PrAl2Si2 in P-3m1 / HSE06 hybrid DFT / DOS near E$_{F}$ (about ±0.2 eV) 0.315 states/eV per atom / spin polarization near E$_{F}$ 12.78 % / highest spin moment of any atom 2.005 μ_B
intermetallic Sr$_{2}$Au$_{3}$Ga$_{6}$ in #157, neutral strontium vacancy, cell size N$_{atoms}$ = 33 / DFT-LDA / DOS near E$_{F}$ (about ±0.4 eV) 0.413 states/eV per atom
Ca6Pd5Ag in Cmmm, neutral Pd vacancy (site 3 of 3), 36-atom cell / HSE12s / DOS near E$_{F}$ (about ±0.4 eV) 0.312 states/eV per atom
intermetallic LiYbPb, thin film exposing the (11-20) face, ~10 Å thick, outermost Li replaced by Na / r2SCAN meta-GGA / WF 2.97 eV
intermetallic Co$_{3}$Ni$_{3}$Cu$_{4}$ in #156 / HSE06 hybrid DFT / DOS near E$_{F}$ (about ±0.4 eV) 0.332 states/eV per atom / spin polarization near E$_{F}$ -32.99 % / highest spin moment of any atom 2.127 μ_B
intermetallic CrRh$_{6}$Ga in #123, neutral antisite gallium on the rhodium sublattice (next to 4 Ga and 8 Rh), 32-atom simulation cell, with respect to the elemental phases / rMS-RPBEl (remark: doubtful: it includes the strain energy of another functional's geometry) / formation enthalpy -0.77 eV
indium gallium phosphide InGa$_{7}$P$_{8}$ in #38, nitrogen-on-phosphorus substitution (site 3 of 4), 1 out of 16 / DFT-LDA / theoretical largest spacing between adjacent energy levels near the Fermi level 0.238 eV / theoretical HOMO-LUMO energy gap ΔE$_{HL}$ 0.238 eV
intermetallic Fe$_{5}$Zn in #65, (010)-oriented surface, thickness t = 5.9 Å / MS-PBEl / WF 4.57 eV
cobalt chromium oxide CoCrO$_{4}$ in #63, (110)-oriented surface, thickness t = 13.4 Å / PET-OMat-S (machine-learned potential) / surface formation energy 1.62 J/m²
2H-NbS$_{2}$ in #194, bromine-on-sulfur substitution, 2.78% Br-doped / r2SCAN+rVV10 (remark: doubtful: the cells may differ in a second way, such as a distortion that only some of them made, so their differences needn't come from the stated change) / DOS near E$_{F}$ (about ±0.4 eV) 0.600 states/eV per atom
ilmenite-type ZnTiO$_{3}$ / DFT (PBEsol) / K$_{0}$ 191 GPa
Ca2Rh3Al in R-3m, neutral Al-on-Ca antisite, 24-atom cell / r2SCAN meta-GGA / DOS near E$_{F}$ (about ±0.4 eV) 0.579 states/eV per atom